| formula | space group | method | volume [Å³/atom] |
|---|---|---|---|
| ZrRh$_2$Bi | I4/mmm, no. 139 | PBEsol | 17 |
| ScTc$_2$ | Fd$\bar{3}$m, no. 227 | r2SCAN | 17 |
| NaLi$_{12}$Cu$_5$Sn$_6$ | P3m1, no. 156 | r2SCAN | 16 |
| RaSmCdPSe$_2$ | Cmcm, no. 63 | r2SCAN+rVV10 | 28 |
| Nb$_4$W$_9$Se$_{26}$ | P$\bar{6}$2c, no. 190 | r2SCAN+rVV10 | 22 |
| CsNi$_9$In$_2$Sn$_5$ | P$\bar{6}$m2, no. 187 | r2SCAN+rVV10 | 19 |
| K2GaAlO4 | C2 | r2SCAN | 18 |
| Ta$_9$Pt$_2$C$_8$ | R$\bar{3}$m, no. 166 | r2SCAN | 12 |
| SrGa$_2$S$_4$ | Fddd, no. 70 | r2SCAN+rVV10 | 23 |
| LiBiS$_2$ | I4$_1$/amd, no. 141 | r2SCAN+rVV10 | 21 |
| Cd$_{23}$PtSe$_{24}$ | C2/m, no. 12 | HSE06 | 24 |
| Ba$_8$Bi$_4$Sc$_3$GaO$_{24}$ | Pm$\bar{3}$m, no. 221 | r2SCAN | 15 |